Simulation summary

r²SCAN and r²SCAN+rVV10 gives tetragonal Ba4Ga4SnSe12 [P-42_1c] a total (electronic + ionic) dielectric constant of 11.4.
DFT-r2SCAN predicts that Cu2MgO4 [I41/amd] has a total (electronic + ionic) dielectric constant of 9.2.
DFT-r2SCAN gives anti-bixbyite beryllium nitride a total (electronic + ionic) dielectric constant of 10.6.
DFT-r2SCAN gives rhombohedral ScIn(BO3)2 [R-3] a total (electronic + ionic) dielectric constant of 10.8.
DFT-r2SCAN predicts that orthorhombic ordered Ba0.75Sr0.25O [Cmmm] has a total (electronic + ionic) dielectric constant of 54.5.
DFT-r2SCAN predicts that rhombohedral TlBS2 [R-3m] has a total (electronic + ionic) dielectric constant of 18.5.
r²SCAN+U and HSE06 gives monoclinic BiCrAsO6 [C2] a total (electronic + ionic) dielectric constant of 33.3.
DFT-r2SCAN gives triclinic SrMgSn(PO4)2 [P-1] a total (electronic + ionic) dielectric constant of 9.0.
DFT-r2SCAN gives Cd2Os(CN)6 [P-31m] a total (electronic + ionic) dielectric constant of 7.3.
r²SCAN+U and HSE06 gives hexagonal Zn2Co3O8 [P6_3mc] a total (electronic + ionic) dielectric constant of 13.0.
r²SCAN and PBEsol+U gives rhombohedral In3CrS6 [R3] a total (electronic + ionic) dielectric constant of 19.6.
DFT-r2SCAN predicts that orthorhombic Ba2PdF6 [Cmce] has a total (electronic + ionic) dielectric constant of 6.9.
r²SCAN+U and HSE06 gives Zn2MnSbO6 [P1] a total (electronic + ionic) dielectric constant of 15.2.
r²SCAN+U+rVV10 and HSE06 gives monoclinic Ni3(PO4)2·8H2O [C2/m] a total (electronic + ionic) dielectric constant of 5.5.
DFT-r2SCAN gives Ba3MgTiWO9 [P63mc] a total (electronic + ionic) dielectric constant of 20.4. Experimentally, Ba3MgTiWO9 (phase not stated) has a static permittivity of 15.4 (ceramic, at microwave frequency).
DFT-r2SCAN gives trigonal PbB2O3F2 [P31m] a total (electronic + ionic) dielectric constant of 12.7.